Calculated properties

When Mn substituting for Hg in Cu2HgSiS4 (Pmn21) (1 in 4) is calculated with DFT-r2SCAN, the net μ_spin per cell is 5 Bohr magnetons and the largest single-site spin moment (m_max) is 4.345 Bohr magnetons.